Simulation summary

optB86b-vdW gives CaIrSn in P4/nmm (remark: doubtful: it includes the strain energy of another functional's geometry) a formation energy from the elements of -0.58 eV per atom.
PET-OMat-S (machine-learned potential) predicts that Cr3Si-type Mo3Sn has a formation energy from the elements of 0.07 eV per atom.
AM05 gives NaLi5Br2I4 in Cmmm (remark: doubtful: it includes the strain energy of another functional's geometry) a formation energy from the elements of -1.35 eV per atom.
r²SCAN predicts that magnesium hexafluorotitanate (MgTiF6) in Fm-3m has a formation energy from the elements of -3.78 eV per atom.